Within PW6B95-D3(BJ)//ωB97X-D3(BJ), the gas-phase protolysis NbI5 + H2O2 → Nb(OOH)I4 + HI (remark: the same calculation in ωB97M-V missed its lab check on transition metals' reaction enthalpies) is found to have a reaction enthalpy ΔHr (298 K) of -22.7 kJ mol⁻¹.
Within HSE06, Rh_Ga in InGaZnO₄ (indium gallium zinc oxide) (#10) (Ga and Zn ordered in rows, charge -1, spin 1/2, about Cs symmetry, nucleus: Ga with 5 O at 1.92 to 1.98 Å, 3.1 Å from the atom with the most spin) is found to have a CQ(⁶⁹Ga) of -12.9 MHz, a ηQ of 0.25, a spin density integrated over the atom's Voronoi cell of 0.000 electrons and a site-projected net spin of s character (PAW sphere) of -0.001 electrons.
Ga-P bond breaking by H₃PO₄(aq) in GaP modeled as a Ga(OH)₂(H₂O)-PH₂ cluster (6 further explicit waters, etchant at 1 mol/L, a path on which the metal first binds the new group) was studied in LC-ωPBE-D3(BJ)/SMD//B3LYP-D4 (remark: this method missed its lab check; the change with temperature is unreliable; the metal has fewer neighbors than in many solids, so may react far more easily than its film; the metal may hold too few waters; ωB97M-V's barriers on metals are below measured ones), where its log10(k_Eyring/s⁻¹) per bond at 80 °C with 1 mol/L etchant equals 5.0 and its log10(k_Eyring/s⁻¹) per bond at 160 °C with 1 mol/L etchant equals 6.4.
Within HSE06, Re_Cd in CdTe (cadmium telluride) (net spin 0 μB at charge +1 and 1 μB at charge 0, in a metastable form at charge 0) (remark: a lower electronic state was found) is found to have an offset ΔQ of the potential energy curve minima for charge states +1 and 0 of 4.62 amu^½ Å and a largest atomic displacement between the +1 and 0 charge states of 0.19 Å.
An ordered monolayer of the phosphonic acid C7H9O3P (R-PO(OH)2 → RPO3H* + ½ H2, R = benzyl) on bare (111)-oriented gold surface (4.58 molecules per nm², 2 per cell) was studied in optB88-vdW on rev-vdW-DF2 geometries (remark: not checked against measurements; noisy by about 0.05 eV; without the herringbone reconstruction), where its bare-surface work function Φ0 equals 5.50 eV.
Within r2SCAN+rVV10, the reaction AlCl2* + F* + SiCl4(g) → AlCl3* + SiFCl3(g) at a top Al atom (originally bonded to 6 F) on α-AlF₃(011̄2) at its sixfold-coordinated site (1.92 nm² cell) (remark: not checked against measurements; a state may be metastable) is found to have a ΔE of ligand uptake of 0.79 eV.
The recoil ejection of Ga from the surface of clean In₀.₅Ga₀.₅As(110) surface (kick 25° from the outward normal at a random open azimuth to the Ga atom, which has 3 Ga-As bonds to the surface and lies 0.84 Å below the highest atom, 1.46 nm² cell at 0 K) was studied in r2SCAN, where its mean gallium-arsenic bond length to the surface before the kick equals 2.43 Å, its Bader charge on the kicked Ga atom before the kick equals 0.64 e and its mean Bader charge on the bonded As neighbors before the kick equals -0.67 e.
A Zn atom (with a share of the trapped electrons; neighbours O at 1.93, 2.03 and 2.15 Å; nearest metal In at 2.60 Å; 1.76 Å from the defect) at an O vacancy (charge 0; the missing O was bonded to 1 In and 2 Zn; nearest metals In at 1.2 Å, Zn at 1.8 Å, Zn at 1.8 Å, In at 3.4 Å and Zn at 3.5 Å) in amorphous In-Zn mixed oxide with a molar In-to-Zn ratio of 1:1 was studied in LAK ΔSCF on r2SCAN geometries (remark: not checked against measurements; a learned potential made the glass), where its Zn 2p chemical shift in binding energy, referenced to the average of all Zn sites in the defect-free film equals 0.25 eV.
the gas-phase dissociative ionization e⁻ + ScCp2(SiH3) → ScCp2⁺ + SiH3 + 2 e⁻ was studied in r2SCAN-D4//ωB97X-D3(BJ) (remark: not checked against measurements), where its 0 K thermochemical threshold energy equals 7.51 eV.
A Ga atom (bonded to 5 O; 3.97 Å from the defect) at interstitial H (charge -1; as H on metal; nearest metals Zn at 1.6 Å, Zn at 1.8 Å, Zn at 2.9 Å, In at 3.3 Å and Ga at 3.5 Å) in amorphous indium gallium zinc oxide with an atomic ratio of In:Ga:Zn = 1:2:1 was studied in r2SCAN (remark: such values missed their lab check; a learned potential made the glass; usually not the lowest form at this charge; includes a lasting rearrangement of the glass), where its ⁷¹Ga quadrupole coupling C_Q (eQV_zz/h) equals -20.1 MHz and its asymmetry parameter η of the electric field gradient tensor equals 0.74.
Within DD-PBE0 on HSE06 geometries, the Zr_La-v_O associate in A-La₂O₃ (charge +2, spin 1/2, on the O site with 4 La at a mean 2.39 Å, about C3v symmetry, nucleus: Zr with 6 O at 2.14 to 2.18 Å, part of the defect, 4.04 Å from the atom with the most spin) (remark: not checked against measurements) is found to have a CQ(⁹¹Zr) of -36.6 MHz.
Si-doped BAs (F-43m, 6.25% of As sites substituted, 2.3×10²¹ cm⁻³) (periodic array of neutral dopants, at the undoped r2SCAN lattice, no spin-orbit coupling) was studied in TASK on r2SCAN geometries (remark: not checked against measurements), where its band velocity at EF normalised to the undoped value after correction for band folding by the dopant array equals 0.98, its spectral weight of the unfolded band at the Fermi surface equals 91 %, its Si character of the band at the Fermi surface equals 5.9 % and its projected weight of the undoped band on the atom to be replaced, at the Fermi surface equals 3.6 %.
La on Al's site next to interstitial O in α-Al2O3 (R-3c) (charge +2, spin 1, about C1 symmetry, nucleus: O with 4 Al at 1.86 to 2.02 Å, 4.81 Å from the atom with the most spin) was studied in r2SCAN on HSE06 geometries (remark: in a test radical the isotropic part was over 25% off the all-electron value), where its isotropic ¹⁷O hyperfine constant A_iso equals -12.4 MHz and its ¹⁷O dipolar hyperfine coupling T (A∥ = a_iso + 2T) equals -9.99 MHz.
The Pt_Si-Se_Si associate in Si (net spin 0 μB at charge +2 and 1 μB at charge +1) was studied in r2SCAN (remark: such values missed their lab check), where its Franck–Condon energy EFC in final charge state +2, from the ground-state geometry of initial charge state +1 equals 0.11 eV, its Huang–Rhys factor on the q = +2 potential energy surface, starting from the q = +1 structure equals 5.4, its ħω_eff, charge state q = +2, along the +2/+1 configuration coordinate equals 20 meV, its Franck–Condon energy EFC in final charge state +1, from the ground-state geometry of initial charge state +2 equals 0.08 eV, its Huang–Rhys factor on the q = +1 potential energy surface, starting from the q = +2 structure equals 4.2 and its ħω_eff, charge state q = +1, along the +2/+1 configuration coordinate equals 19 meV.
Within HSE06, Pt_In in InAl₃As₄ (indium aluminum arsenide) (#215) (an ordered alloy) (remark: spin-orbit coupling matters here, and is left out; less sure for a partly filled d or f shell) is found to have a charge-state transition level (+/0) referenced to the VBM of 0.49 eV, a charge-state transition level (+/0) under the CBM of 1.66 eV, a charge-state transition level (0/-) referenced to the VBM of 1.10 eV, a charge-state transition level (0/-) under the CBM of 1.05 eV, a charge-state transition level (-/2-) referenced to the VBM of 1.59 eV and a charge-state transition level (-/2-) under the CBM of 0.56 eV.
Cu_Sn in rutile SnO₂ (#136) (net spin 4 μB at charge +1 and 3 μB at charge 0, in a metastable form at charge 0) was studied in HSE06 (remark: the spin is unsure), where its charge-state transition level (+/0) referenced to the VBM equals 0.42 eV and its charge-state transition level (+/0) under the CBM equals 2.45 eV.